DFT results

crystal, space group, case, functional, calculated band gap [eV]
VTiHfSe6, Cm, +3% axial strain along [010] at fixed cross-section, HSE06+D3(BJ), 0.0
Cd3BeMg2Te6, P3m1, "-1.5% (0001) biaxial strain, out-of-plane dimension fixed", HSE06, 2.0
GeF4, I-43m, at a pressure of 1 GPa, DD-r2SCANH, 12.4
RbCl3, R-3m, -, HSE06, 3.9
Ga2In4Se5S, P3m1, uniaxial [1-100] strain of -1.2%, HSE06+D3, 1.4
In5PBi4, I-4, at a pressure of 3 GPa, HSE06, 0.0
Al4AsP3S8Se8, C2, -, r2SCAN, 1.8
Nb2Sn3SSe9, P3m1, "+4.5% biaxial strain in the (0001) plane, other dimensions held", SG4, 0.0
CClF3, Cmc2_1, -, LDA, 6.7
AuPd3, Cmmm, -, MS0, 0.0
MgHg3CdSe5, Imm2, at a pressure of 3 GPa, PBEsol, 0.0
TaMnSe3, P2_1/m, at a pressure of 4 GPa, HSE06, 0.0